Calculated properties

YSc2Ir3 [P4/mmm, #123]; HSE06; calculated energy band gap 0.00 eV